Relaxed structures from a DFT study of the reaction O-H* + MnCp2 → O-Mn(C5H5)* + CpH (first ligand exchange) on α-cristobalite SiO2(101) with 4.9 single silanols per nm²

They can include metastable forms and reference structures, such as a clean host or a free molecule. Learned potentials proposed many of the starting structures, and made any amorphous part.

A slab (C10H26MnO64Si32, net moment 1 μB), relaxed in r2SCAN+rVV10 with the first 40 atoms held:
133
Lattice="12.8567 0 0 -2.0524 12.6918 0 0 0 25" pbc="T T F"
H 7.08 2.814 6
H 3.353 5.987 6
H -0.375 9.16 6
H 8.755 12.333 6
H 1.73 0.184 6.474
H 10.859 3.357 6.474
H 7.132 6.53 6.474
H 3.405 9.703 6.474
O 5.86 1.102 7.332
O 2.133 4.275 7.332
O 11.262 7.448 7.332
O 7.535 10.621 7.332
Si 6.589 2.542 7.355
Si 2.862 5.715 7.355
Si -0.866 8.888 7.355
Si 8.264 12.061 7.355
Si 2.254 0.295 7.843
O 9.267 0.518 7.774
Si 11.383 3.467 7.843
O 5.539 3.691 7.774
Si 7.656 6.64 7.843
O 1.812 6.864 7.774
Si 3.929 9.813 7.843
O 10.941 10.037 7.774
O 0 2.816 7.898
O 9.129 5.989 7.898
O 5.402 9.162 7.898
O 1.675 12.335 7.898
Si 5.232 0.017 8.345
O 2.383 1.84 8.29
Si 1.505 3.19 8.345
O 11.512 5.013 8.29
Si 10.634 6.363 8.345
O 7.785 8.186 8.29
Si 6.907 9.536 8.345
O 4.058 11.358 8.29
O 7.806 2.577 8.414
O 4.078 5.75 8.414
O 0.351 8.923 8.414
O 9.481 12.096 8.414
Si 10.783 11.242 8.847
Si 9.105 1.718 8.852
O 10.406 2.675 8.863
Si 5.376 4.891 8.853
O 6.68 5.846 8.864
Si 1.65 8.065 8.853
O 2.953 9.02 8.864
O -0.773 12.198 8.862
O 5.252 0.659 9.823
O 1.547 3.84 9.816
O 10.622 6.986 9.839
O 6.925 10.161 9.832
O 8.916 1.125 10.343
O 5.167 4.314 10.347
O 10.614 10.68 10.348
O 1.45 7.497 10.353
O 0.035 2.198 11.193
Si 0.848 3.597 11.24
O 5.451 8.503 11.246
O 1.755 11.677 11.238
Si 4.582 0.41 11.262
O 9.16 5.377 11.317
Si 9.971 6.779 11.304
Si 6.246 9.914 11.273
O 3.552 1.608 11.595
O -0.161 4.814 11.553
O 5.233 11.132 11.597
O 9.006 8.02 11.664
Si 9.384 1.35 11.878
Si 5.642 4.509 11.885
Si 1.925 7.693 11.889
Si 11.075 10.933 11.878
O 10.861 0.75 12.135
O 7.105 3.878 12.111
O 3.394 7.081 12.128
O 9.497 2.92 12.224
O -0.325 10.301 12.168
O -1.639 12.503 12.234
Si 12.4 1.165 12.348
O 5.767 6.073 12.268
O 2.034 9.257 12.282
O 5.741 0.435 12.389
O 1.99 3.592 12.385
Si 8.64 4.28 12.4
O 11.154 6.766 12.412
Si 4.941 7.453 12.38
O 7.383 9.922 12.419
Si 1.232 10.653 12.387
Si 3.314 2.732 12.74
Si -0.382 5.893 12.74
Si 5.009 12.259 12.741
O 8.336 0.559 12.827
O 4.581 3.73 12.83
O 0.879 6.904 12.839
Si 8.76 9.16 12.799
O 9.987 10.211 12.819
O -0.225 1.88 13.8
O 5.145 8.133 13.846
O 1.479 11.348 13.843
O 8.782 4.858 13.905
H 0.682 1.84 14.136
O -0.666 5.115 14.14
H -0.924 8.633 14.058
O 2.955 2.006 14.154
H -0.457 4.172 14.172
H 9.673 5.023 14.233
H 2.391 11.311 14.167
O 4.644 11.546 14.161
H 3.336 1.136 14.313
H 5.995 7.988 14.278
O 8.507 8.533 14.267
H 5.069 10.706 14.365
H 9.277 8.37 14.831
H 2.246 8.656 14.868
C -1.211 8.767 15.088
H -0.926 10.966 15.404
H 11.092 6.692 15.768
C -1.235 10.009 15.797
C 1.988 8.488 15.903
H 1.592 6.29 15.962
C 11.173 7.747 15.987
C 1.675 7.229 16.49
Mn 0.069 8.613 16.672
H 2.132 10.533 16.824
C 1.925 9.479 16.934
C 11.144 9.758 17.107
C 10.873 8.377 17.232
C 1.424 7.435 17.866
H 11.054 10.489 17.896
H 10.529 7.879 18.126
C 1.573 8.815 18.148
H 1.11 6.677 18.569
H 1.43 9.281 19.111

A slab (C10H26MnO64Si32, net moment 1 μB), relaxed in r2SCAN+rVV10 with the first 40 atoms held:
133
Lattice="12.8567 0 0 -2.0524 12.6918 0 0 0 25" pbc="T T F"
H 7.08 2.814 6
H 3.353 5.987 6
H -0.375 9.16 6
H 8.755 12.333 6
H 1.73 0.184 6.474
H 10.859 3.357 6.474
H 7.132 6.53 6.474
H 3.405 9.703 6.474
O 5.86 1.102 7.332
O 2.133 4.275 7.332
O 11.262 7.448 7.332
O 7.535 10.621 7.332
Si 6.589 2.542 7.355
Si 2.862 5.715 7.355
Si -0.866 8.888 7.355
Si 8.264 12.061 7.355
Si 2.254 0.295 7.843
O 9.267 0.518 7.774
Si 11.383 3.467 7.843
O 5.539 3.691 7.774
Si 7.656 6.64 7.843
O 1.812 6.864 7.774
Si 3.929 9.813 7.843
O 10.941 10.037 7.774
O 0 2.816 7.898
O 9.129 5.989 7.898
O 5.402 9.162 7.898
O 1.675 12.335 7.898
Si 5.232 0.017 8.345
O 2.383 1.84 8.29
Si 1.505 3.19 8.345
O 11.512 5.013 8.29
Si 10.634 6.363 8.345
O 7.785 8.186 8.29
Si 6.907 9.536 8.345
O 4.058 11.358 8.29
O 7.806 2.577 8.414
O 4.078 5.75 8.414
O 0.351 8.923 8.414
O 9.481 12.096 8.414
Si 5.373 4.891 8.85
Si 10.783 11.242 8.848
Si 9.104 1.719 8.853
O 10.406 2.674 8.864
O 6.681 5.841 8.866
Si 1.653 8.066 8.852
O 2.953 9.022 8.863
O -0.773 12.196 8.862
O 5.265 0.659 9.822
O 1.548 3.835 9.818
O 6.933 10.167 9.828
O 10.626 6.962 9.851
O 8.905 1.142 10.35
O 5.131 4.311 10.337
O 1.469 7.502 10.354
O 10.61 10.68 10.35
O 0.052 2.184 11.203
O 5.512 8.457 11.229
O 1.765 11.662 11.214
Si 4.595 0.392 11.257
Si 0.864 3.586 11.251
Si 10.011 6.75 11.333
Si 6.27 9.889 11.268
O 9.183 5.356 11.355
O 3.563 1.584 11.597
O -0.141 4.801 11.575
O 5.229 11.079 11.607
O 9.041 7.989 11.696
Si 9.38 1.326 11.887
Si 5.639 4.475 11.863
Si 1.957 7.701 11.885
Si 11.084 10.922 11.878
O 7.103 3.817 12.017
O 10.864 0.733 12.107
O 3.429 7.087 12.12
O -0.311 10.289 12.147
O -1.634 12.49 12.244
Si 12.4 1.15 12.347
O 9.474 2.884 12.305
O 5.787 6.03 12.273
O 2.066 9.265 12.283
O 5.754 0.401 12.386
O 2.016 3.571 12.385
Si 8.615 4.252 12.39
O 11.199 6.733 12.431
Si 4.983 7.427 12.371
O 7.413 9.914 12.407
Si 1.242 10.648 12.372
Si 3.329 2.702 12.747
Si 5.012 12.214 12.743
O 8.346 0.507 12.827
O 4.604 3.694 12.834
Si -0.321 5.883 12.771
O 0.917 6.922 12.838
Si 8.779 9.144 12.808
O 10.01 10.191 12.828
O -0.276 1.86 13.806
O 5.199 8.116 13.831
O 1.475 11.366 13.821
O 8.746 4.926 13.86
H -0.979 8.662 14.025
H 0.626 1.878 14.155
O 2.986 1.968 14.159
H -0.613 4.179 14.178
O -0.43 5.126 14.197
H 6.074 8.025 14.229
H 2.376 11.304 14.17
O 4.647 11.511 14.168
H 3.293 1.06 14.265
O 8.483 8.541 14.28
H 5.055 10.66 14.361
H 8.54 4.397 14.632
H 9.238 8.299 14.834
H 2.478 8.427 14.875
C -1.232 8.759 15.069
H -0.824 10.909 15.46
H 11.124 6.664 15.634
C -1.136 9.945 15.836
C 11.221 7.7 15.925
C 2.188 8.291 15.906
H 1.58 6.148 15.964
C 1.704 7.087 16.482
Mn 0.185 8.513 16.657
H 2.43 10.336 16.749
C 2.169 9.298 16.897
C 11.075 8.231 17.242
C -1.471 9.629 17.187
C 1.387 7.353 17.853
H -1.518 10.325 18.01
H 10.763 7.679 18.116
C 1.675 8.733 18.103
H 1.029 6.636 18.575
H 1.547 9.254 19.04

A slab (C10H26MnO64Si32, net moment 1 μB), relaxed in r2SCAN+rVV10 with the first 40 atoms held:
133
Lattice="12.8567 0 0 -2.0524 12.6918 0 0 0 25" pbc="T T F"
H 7.08 2.814 6
H 3.353 5.987 6
H -0.375 9.16 6
H 8.755 12.333 6
H 1.73 0.184 6.474
H 10.859 3.357 6.474
H 7.132 6.53 6.474
H 3.405 9.703 6.474
O 5.86 1.102 7.332
O 2.133 4.275 7.332
O 11.262 7.448 7.332
O 7.535 10.621 7.332
Si 6.589 2.542 7.355
Si 2.862 5.715 7.355
Si -0.866 8.888 7.355
Si 8.264 12.061 7.355
Si 2.254 0.295 7.843
O 9.267 0.518 7.774
Si 11.383 3.467 7.843
O 5.539 3.691 7.774
Si 7.656 6.64 7.843
O 1.812 6.864 7.774
Si 3.929 9.813 7.843
O 10.941 10.037 7.774
O 0 2.816 7.898
O 9.129 5.989 7.898
O 5.402 9.162 7.898
O 1.675 12.335 7.898
Si 5.232 0.017 8.345
O 2.383 1.84 8.29
Si 1.505 3.19 8.345
O 11.512 5.013 8.29
Si 10.634 6.363 8.345
O 7.785 8.186 8.29
Si 6.907 9.536 8.345
O 4.058 11.358 8.29
O 7.806 2.577 8.414
O 4.078 5.75 8.414
O 0.351 8.923 8.414
O 9.481 12.096 8.414
Si 1.65 8.066 8.85
Si 10.778 11.241 8.839
Si 9.106 1.72 8.855
O 10.408 2.676 8.863
Si 5.374 4.892 8.853
O 6.681 5.843 8.865
O 2.953 9.02 8.865
O -0.772 12.19 8.865
O 5.273 0.626 9.837
O 1.529 3.831 9.825
O 10.673 6.978 9.836
O 6.941 10.15 9.84
O 1.447 7.501 10.349
O 10.548 10.656 10.322
O 8.925 1.155 10.355
O 5.145 4.333 10.351
O 0.13 2.135 11.247
O 5.504 8.441 11.219
Si 4.644 0.372 11.298
Si 0.894 3.561 11.28
O 9.222 5.313 11.269
Si 10.032 6.714 11.289
Si 6.286 9.861 11.284
O 1.775 11.664 11.283
O 3.632 1.583 11.631
O -0.137 4.75 11.644
O 9.019 7.924 11.634
O 5.269 11.056 11.656
Si 11.082 10.853 11.829
Si 9.421 1.334 11.889
Si 5.673 4.487 11.873
Si 1.947 7.685 11.876
O 7.144 3.847 12.006
O -0.319 10.172 11.987
O 10.901 0.719 12.087
O 3.416 7.049 12.071
O -1.617 12.405 12.233
O 9.522 2.891 12.314
O 5.805 6.045 12.307
O 2.063 9.241 12.304
O 5.808 0.357 12.416
Si 12.444 1.087 12.364
O 2.072 3.575 12.385
Si 8.665 4.254 12.37
O 11.188 6.71 12.42
Si 4.956 7.419 12.354
O 7.427 9.814 12.433
Si 1.196 10.607 12.358
O 8.391 0.528 12.83
Si 3.381 2.708 12.767
Si -0.326 5.878 12.794
O 0.914 6.911 12.843
Si 8.811 9.056 12.772
O 10.035 10.106 12.806
Si 5.086 12.2 12.798
O 4.653 3.704 12.853
O -0.243 1.729 13.847
O 5.081 8.135 13.815
O 1.306 11.331 13.808
O 8.843 4.862 13.864
H 8.641 5.79 14.023
H -0.873 8.76 14.044
H 0.661 1.869 14.158
O 3.027 1.991 14.185
O 8.647 8.33 14.223
H 3.392 1.109 14.325
O -0.429 5.222 14.269
H 5.936 8.112 14.255
H 4.756 10.583 14.295
O 4.933 11.529 14.261
H 11.889 4.43 14.364
H 1.085 10.795 14.592
H 9.378 8.44 14.846
H 2.661 8.833 14.768
C -1.081 8.963 15.084
H -1.127 11.195 15.154
C -1.185 10.25 15.674
C 2.4 8.891 15.814
H 11.669 6.909 15.96
C -1.228 7.978 16.106
H 1.925 6.764 16.326
H 2.646 11.065 16.26
C 2.001 7.796 16.635
Mn 0.431 9.128 16.574
C 2.386 10.073 16.6
C -1.392 10.076 17.064
C 11.436 8.674 17.344
H -1.495 10.872 17.787
C 1.741 8.315 17.944
C 1.982 9.719 17.908
H 11.272 8.219 18.308
H 1.84 10.407 18.728
H 1.435 7.743 18.807

A slab (C10H26MnO64Si32, net moment 5 μB), relaxed in r2SCAN+rVV10 with the first 40 atoms held:
133
Lattice="12.8567 0 0 -2.0524 12.6918 0 0 0 25" pbc="T T F"
H 7.08 2.814 6
H 3.353 5.987 6
H -0.375 9.16 6
H 8.755 12.333 6
H 1.73 0.184 6.474
H 10.859 3.357 6.474
H 7.132 6.53 6.474
H 3.405 9.703 6.474
O 5.86 1.102 7.332
O 2.133 4.275 7.332
O 11.262 7.448 7.332
O 7.535 10.621 7.332
Si 6.589 2.542 7.355
Si 2.862 5.715 7.355
Si -0.866 8.888 7.355
Si 8.264 12.061 7.355
Si 2.254 0.294 7.843
O 9.266 0.518 7.774
Si 11.383 3.467 7.843
O 5.539 3.691 7.774
Si 7.656 6.64 7.843
O 1.812 6.864 7.774
Si 3.929 9.813 7.843
O 10.942 10.037 7.774
O 0 2.816 7.898
O 9.129 5.989 7.898
O 5.402 9.162 7.898
O 1.675 12.335 7.898
Si 5.232 0.017 8.345
O 2.383 1.84 8.29
Si 1.505 3.19 8.345
O 11.512 5.013 8.29
Si 10.634 6.363 8.345
O 7.785 8.186 8.29
Si 6.907 9.536 8.345
O 4.058 11.358 8.29
O 7.806 2.577 8.414
O 4.078 5.75 8.414
O 0.351 8.923 8.414
O 9.48 12.096 8.414
Si 9.106 1.722 8.842
O 10.408 2.677 8.866
Si 5.373 4.89 8.851
O 6.681 5.841 8.866
Si 1.653 8.068 8.855
O 2.956 9.022 8.863
Si 10.778 11.238 8.852
O -0.774 12.19 8.864
O 5.288 0.657 9.821
O 1.529 3.827 9.828
O 10.663 6.958 9.845
O 6.907 10.18 9.83
O 8.915 1.131 10.329
O 5.138 4.301 10.335
O 10.565 10.66 10.345
O 1.481 7.525 10.367
O 1.819 11.62 11.187
Si 4.637 0.352 11.258
O 0.155 2.131 11.27
Si 0.916 3.56 11.295
Si 10.062 6.714 11.321
O 5.63 8.398 11.254
Si 6.324 9.857 11.298
O 9.262 5.308 11.355
O 3.597 1.526 11.62
O -0.103 4.751 11.676
O 9.051 7.924 11.663
O 5.237 10.977 11.741
Si 9.452 1.304 11.841
O 7.163 3.782 11.949
Si 5.688 4.433 11.851
Si 2.005 7.697 11.893
Si -1.741 10.837 11.858
O 10.923 0.68 12.024
O -0.267 10.196 11.991
O 3.482 7.076 12.07
O 9.545 2.852 12.289
O 5.827 5.978 12.291
O 2.114 9.251 12.342
Si 1.252 10.616 12.331
O -1.6 12.395 12.26
O 5.814 0.356 12.371
Si 12.452 1.069 12.362
O 2.109 3.56 12.387
Si 8.666 4.207 12.374
O 11.241 6.732 12.423
Si 5.033 7.382 12.377
O 7.52 9.936 12.379
O 8.425 0.489 12.781
Si 3.394 2.657 12.763
O 4.694 3.62 12.836
Si -0.278 5.898 12.815
O 0.982 6.904 12.849
Si 8.825 9.073 12.781
Si 5.088 12.217 12.763
O 10.108 10.054 12.852
O 1.378 11.431 13.735
O 5.203 8.056 13.845
O 12.53 1.71 13.852
O 8.756 4.848 13.867
H 6.767 2.274 14.03
H 3.277 0.984 14.225
H 0.55 1.86 14.225
O 3.08 1.929 14.183
H 6.102 8.112 14.192
O 8.453 8.406 14.218
O -0.391 5.265 14.297
O 4.923 11.71 14.315
H 11.851 4.539 14.428
H 8.925 7.609 14.479
H 1.87 11.065 14.487
H 8.426 4.285 14.581
H 4.62 10.811 14.553
C 6.985 2.218 15.086
H 9.139 1.611 15.158
H 2.886 9.096 15.398
C 8.231 1.875 15.682
H 5.021 2.75 15.995
C 6.053 2.463 16.131
C 3.223 9.858 16.091
Mn 6.679 0.15 16.18
H 5.33 9.253 16.448
H 1.393 11.086 16.467
C 2.449 10.908 16.629
C 4.512 9.93 16.65
C 8.062 1.916 17.09
C 6.725 2.287 17.364
C 4.553 11.025 17.547
C 3.256 11.642 17.533
H 8.827 1.707 17.824
H 2.898 12.381 18.237
H 6.286 2.395 18.345
H 5.341 11.23 18.261

A slab (H16O64Si32), relaxed in r2SCAN+rVV10 with the first 40 atoms held:
112
Lattice="12.8567 0 0 -2.0524 12.6918 0 0 0 25" pbc="T T F"
H 7.08 2.814 6
H 3.353 5.987 6
H -0.375 9.16 6
H 8.755 12.333 6
H 1.73 0.184 6.474
H 10.859 3.357 6.474
H 7.132 6.53 6.474
H 3.405 9.703 6.474
O 5.86 1.102 7.332
O 2.133 4.275 7.332
O 11.262 7.448 7.332
O 7.535 10.621 7.332
Si 6.589 2.542 7.355
Si 2.862 5.715 7.355
Si -0.866 8.888 7.355
Si 8.264 12.061 7.355
Si 2.254 0.294 7.843
O 9.266 0.518 7.774
Si 11.383 3.467 7.843
O 5.539 3.691 7.774
Si 7.656 6.64 7.843
O 1.812 6.864 7.774
Si 3.929 9.813 7.843
O 10.942 10.037 7.774
O 0 2.816 7.898
O 9.129 5.989 7.898
O 5.402 9.162 7.898
O 1.675 12.335 7.898
Si 5.232 0.017 8.345
O 2.383 1.84 8.29
Si 1.505 3.19 8.345
O 11.512 5.013 8.29
Si 10.634 6.363 8.345
O 7.785 8.186 8.29
Si 6.907 9.536 8.345
O 4.058 11.358 8.29
O 7.806 2.577 8.414
O 4.078 5.75 8.414
O 0.351 8.923 8.414
O 9.48 12.096 8.414
Si 9.101 1.717 8.85
O 10.409 2.667 8.866
Si 5.378 4.893 8.851
O 6.681 5.848 8.865
Si 1.649 8.066 8.855
O 2.954 9.019 8.864
Si 10.779 11.24 8.852
O -0.774 12.194 8.864
O 5.264 0.655 9.824
O 1.55 3.802 9.838
O 10.644 6.994 9.831
O 6.951 10.169 9.824
O 8.866 1.13 10.335
O 5.185 4.327 10.351
O 1.443 7.516 10.361
O 10.582 10.688 10.356
Si 4.627 0.384 11.273
O 0.113 2.147 11.285
Si 0.912 3.556 11.294
O 9.279 5.303 11.297
Si 10.024 6.741 11.3
O 5.496 8.508 11.251
Si 6.304 9.913 11.273
O 1.792 11.658 11.251
O 3.593 1.574 11.628
O -0.1 4.764 11.627
O 5.284 11.12 11.602
O 8.996 7.93 11.666
Si 9.399 1.302 11.851
Si 5.704 4.522 11.874
Si 1.959 7.683 11.888
Si 11.089 10.859 11.883
O 10.872 0.647 11.98
O 3.434 7.055 12.049
O 7.169 3.882 12.064
O -0.289 10.241 12.059
Si 12.38 1.084 12.346
O 9.541 2.857 12.253
O 5.811 6.079 12.286
O 2.079 9.239 12.327
O -1.656 12.416 12.329
O 5.794 0.403 12.388
O 2.073 3.549 12.422
Si 8.709 4.24 12.386
O 11.218 6.766 12.39
Si 4.969 7.451 12.365
O 7.461 9.912 12.396
Si 1.246 10.619 12.375
O 8.396 0.514 12.847
Si 3.418 2.713 12.76
O 4.664 3.735 12.833
Si -0.336 5.892 12.769
Si 8.791 9.076 12.802
O 10.064 10.071 12.843
Si 5.058 12.229 12.761
O 0.939 6.883 12.854
O 12.479 1.841 13.793
O 8.817 4.846 13.883
O 5.218 8.052 13.854
O 1.503 11.261 13.852
H 5.026 8.982 14.026
H 1.206 12.166 14.013
O 3.272 1.891 14.161
H -0.407 4.231 14.25
H 9.686 5.107 14.209
O -0.652 5.161 14.187
O 4.809 11.472 14.181
O 8.64 8.455 14.284
H 7.824 7.982 14.475
H 3.886 11.453 14.461
H 12.223 1.34 14.571
H 3.317 2.38 14.985

A slab (C5H20MnO64Si32, net moment 3 μB), relaxed in r2SCAN+rVV10 with the first 40 atoms held:
122
Lattice="12.8567 0 0 -2.0524 12.6918 0 0 0 25" pbc="T T F"
H 7.08 2.814 6
H 3.353 5.987 6
H -0.375 9.16 6
H 8.755 12.333 6
H 1.73 0.184 6.474
H 10.859 3.357 6.474
H 7.132 6.53 6.474
H 3.405 9.703 6.474
O 5.86 1.102 7.332
O 2.133 4.275 7.332
O 11.262 7.448 7.332
O 7.535 10.621 7.332
Si 6.589 2.542 7.355
Si 2.862 5.715 7.355
Si -0.866 8.888 7.355
Si 8.264 12.061 7.355
Si 2.254 0.295 7.843
O 9.267 0.518 7.774
Si 11.383 3.467 7.843
O 5.539 3.691 7.774
Si 7.656 6.64 7.843
O 1.812 6.864 7.774
Si 3.929 9.813 7.843
O 10.941 10.037 7.774
O 0 2.816 7.898
O 9.129 5.989 7.898
O 5.402 9.162 7.898
O 1.675 12.335 7.898
Si 5.232 0.017 8.345
O 2.383 1.84 8.29
Si 1.505 3.19 8.345
O 11.512 5.013 8.29
Si 10.634 6.363 8.345
O 7.785 8.186 8.29
Si 6.907 9.536 8.345
O 4.058 11.358 8.29
O 7.806 2.577 8.414
O 4.078 5.75 8.414
O 0.351 8.923 8.414
O 9.481 12.096 8.414
Si 9.102 1.716 8.862
O 10.406 2.673 8.862
Si 5.379 4.893 8.852
O 6.68 5.849 8.865
Si 1.653 8.066 8.855
O 2.953 9.021 8.863
Si 10.778 11.239 8.854
O -0.776 12.193 8.863
O 5.252 0.669 9.818
O 1.51 3.824 9.828
O 10.646 7 9.826
O 6.944 10.192 9.808
O 8.897 1.158 10.364
O 5.18 4.343 10.359
O 1.491 7.495 10.363
O 10.578 10.673 10.357
O 5.398 8.594 11.201
Si 6.207 10.01 11.222
O 1.648 11.762 11.204
Si 4.558 0.451 11.253
O -0.014 2.216 11.254
Si 0.812 3.611 11.263
O 9.166 5.359 11.256
Si 9.953 6.775 11.26
O 5.211 11.237 11.476
O 3.573 1.7 11.556
O -0.171 4.855 11.576
O 8.936 7.995 11.566
Si 9.302 1.354 11.925
Si 5.613 4.585 11.9
Si 1.895 7.771 11.909
Si 11.006 10.91 11.902
O 10.788 0.779 12.189
O 7.078 3.995 12.197
O 5.726 6.167 12.242
O 1.986 9.347 12.225
O -0.38 10.324 12.194
O 9.416 2.927 12.296
O 3.37 7.207 12.266
Si 4.93 7.558 12.348
O -1.753 12.479 12.265
O 5.68 0.421 12.407
Si 12.332 1.17 12.394
O 1.961 3.617 12.403
Si 8.637 4.331 12.405
O 11.104 6.81 12.398
O 7.36 9.989 12.357
Si 1.169 10.731 12.363
Si 3.308 2.779 12.733
Si -0.418 5.958 12.738
Si 8.674 9.12 12.702
O 4.538 3.829 12.841
O 0.833 6.982 12.841
O 9.946 10.107 12.834
Si 4.941 12.206 12.774
O 8.251 0.559 12.855
O 5.344 8.265 13.798
O 1.44 11.432 13.811
O -0.268 1.857 13.853
O 8.888 5.037 13.856
H 6.302 8.219 14.003
O 2.993 2.013 14.135
O -0.748 5.213 14.149
O 8.253 8.362 14.095
O 4.64 11.333 14.055
H 2.37 11.398 14.094
H 3.336 1.117 14.234
H 0.639 1.801 14.183
H 9.794 4.988 14.191
H -0.395 4.326 14.281
H 8.655 7.503 14.273
Mn 4.452 9.715 15.014
H 1.507 9.185 15.506
H 3.171 7.12 15.796
C 2.467 9.204 15.997
C 3.338 8.121 16.168
C 3.138 10.358 16.507
H 2.751 11.367 16.511
C 4.511 8.557 16.862
H 5.346 7.93 17.134
C 4.399 9.952 17.091
H 5.076 10.578 17.65

A slab (C5H20MnO64Si32, net moment 5 μB), relaxed in r2SCAN+rVV10 with the first 40 atoms held:
122
Lattice="12.8567 0 0 -2.0524 12.6918 0 0 0 25" pbc="T T F"
H 7.08 2.814 6
H 3.353 5.987 6
H -0.375 9.16 6
H 8.755 12.333 6
H 1.73 0.184 6.474
H 10.859 3.357 6.474
H 7.132 6.53 6.474
H 3.405 9.703 6.474
O 5.86 1.102 7.332
O 2.133 4.275 7.332
O 11.262 7.448 7.332
O 7.535 10.621 7.332
Si 6.589 2.542 7.355
Si 2.862 5.715 7.355
Si -0.866 8.888 7.355
Si 8.264 12.061 7.355
Si 2.254 0.295 7.843
O 9.267 0.518 7.774
Si 11.383 3.467 7.843
O 5.539 3.691 7.774
Si 7.656 6.64 7.843
O 1.812 6.864 7.774
Si 3.929 9.813 7.843
O 10.941 10.037 7.774
O 0 2.816 7.898
O 9.129 5.989 7.898
O 5.402 9.162 7.898
O 1.675 12.335 7.898
Si 5.232 0.017 8.345
O 2.383 1.84 8.29
Si 1.505 3.19 8.345
O 11.512 5.013 8.29
Si 10.634 6.363 8.345
O 7.785 8.186 8.29
Si 6.907 9.536 8.345
O 4.058 11.358 8.29
O 7.806 2.577 8.414
O 4.078 5.75 8.414
O 0.351 8.923 8.414
O 9.481 12.096 8.414
Si 5.378 4.89 8.849
Si 9.103 1.717 8.86
O 10.406 2.674 8.862
O 6.678 5.849 8.865
Si 1.654 8.068 8.857
O 2.955 9.022 8.862
Si 10.779 11.239 8.853
O -0.775 12.193 8.864
O 5.251 0.675 9.813
O 1.512 3.828 9.826
O 10.649 7 9.826
O 6.924 10.189 9.814
O 5.18 4.303 10.341
O 8.906 1.152 10.361
O 1.493 7.523 10.375
O 10.58 10.668 10.353
Si 4.565 0.444 11.248
O 5.417 8.578 11.232
Si 6.214 10 11.244
O 1.7 11.727 11.202
O 0.004 2.21 11.254
Si 0.822 3.609 11.264
O 9.168 5.36 11.252
Si 9.959 6.774 11.261
O 5.213 11.218 11.538
O 3.546 1.663 11.557
O -0.164 4.849 11.582
O 8.946 7.994 11.572
Si 9.329 1.356 11.915
Si 5.628 4.536 11.878
Si 1.911 7.766 11.924
Si 11.026 10.901 11.894
O 10.81 0.766 12.178
O 7.098 3.952 12.167
O 5.739 6.119 12.196
O -0.356 10.309 12.164
O 9.458 2.93 12.276
O 3.384 7.185 12.258
O 2.014 9.334 12.298
O -1.726 12.47 12.257
O 5.697 0.453 12.391
Si 12.354 1.158 12.391
O 1.977 3.618 12.398
Si 8.65 4.318 12.392
O 11.113 6.805 12.398
Si 4.954 7.509 12.353
O 7.381 9.988 12.367
Si 1.186 10.723 12.369
Si 3.308 2.755 12.729
Si -0.411 5.953 12.743
Si 8.695 9.119 12.711
O 4.56 3.78 12.828
O 0.844 6.972 12.846
O 9.973 10.101 12.834
Si 4.951 12.246 12.792
O 8.273 0.58 12.854
O 8.882 5.014 13.849
O 5.346 8.149 13.827
O 1.408 11.467 13.806
O -0.251 1.836 13.853
H 6.305 8.134 14.023
O 2.978 2.002 14.134
O 8.287 8.37 14.11
O 4.628 11.446 14.118
H 2.326 11.49 14.118
H 3.297 1.096 14.232
H 0.658 1.79 14.18
H 9.783 4.959 14.195
O -0.749 5.216 14.154
H -0.368 4.345 14.311
H 8.712 7.527 14.306
Mn 4.405 9.805 15.086
H 1.39 9.109 15.457
H 3.162 7.103 15.675
C 2.307 9.132 16.028
C 3.237 8.07 16.15
C 2.77 10.217 16.815
H 2.281 11.173 16.926
C 4.294 8.508 16.989
H 5.148 7.922 17.296
C 4 9.84 17.4
H 4.604 10.446 18.06
